{"compound": "SrPtSnSi2", "space_group": "I4mm", "method": "r2SCAN", "spectral position of the reflectivity minimum [nm]": 480, "reflectance at the dip [%]": 47}
{"compound": "orthorhombic Cu2 Pd5 Sc1", "space_group": "Pbam, no. 55", "method": "r2SCAN", "imaginary part of the interband dielectric function at 3 eV": 13, "imaginary part of the interband dielectric function at 5 eV": 6.7}
{"compound": "tetragonal Al2 Ir1 Rh1", "space_group": "P4/mmm, no. 123", "method": "r2SCAN", "atomic volume [Å^3/atom]": 13.3}
{"compound": "orthorhombic Cu4 Y3 Zn2", "space_group": "Amm2, no. 38", "method": "r2SCAN", "shear modulus [GPa]": 31.0, "Young's modulus E [GPa]": 83.0, "Poisson's ratio σ": 0.34, "ρ [g/cm^3]": 6.59, "bulk modulus −V(∂P/∂V) [GPa]": 85.6, "Ranganathan–Ostoja-Starzewski anisotropy index": 0.47}
{"compound": "CaAl2SiO6", "space_group": "P1", "method": "r2SCAN", "energy separation ΔE to the next valence band [eV]": 0.14}
{"compound": "tetragonal Ag1 Al2 Sc3", "space_group": "P4/mmm, no. 123", "method": "r2SCAN", "Fermi-level DOS projected onto Sc 3d orbitals (per eV per Sc atom)": 1.00, "Fermi-level DOS projected onto Ag 4d orbitals (per eV per Ag atom)": 0.11, "Fermi-level DOS projected onto Al 3p orbitals (per eV per Al atom)": 0.21}
{"compound": "orthorhombic Au5 In1 Pd6", "space_group": "Cmmm, no. 65", "method": "r2SCAN", "atomic volume [Å^3/atom]": 16.4}
{"compound": "rhombohedral In1 Li2 Np1 O6", "space_group": "R3, no. 146", "method": "r2SCAN shifted to the HSE06 gap", "direct absorption edge (α = 1 μm⁻¹) [eV]": 2.95, "theoretical onset–gap separation (E_onset − E_gap) [eV]": 0.11, "direct absorption edge (α = 10 μm⁻¹) [eV]": 3.93, "absorption coefficient at 589 nm from direct transitions [per μm]": 0.00, "ideal solar cell efficiency for a 0.5 μm thick absorber with direct absorption only [%]": 4.8}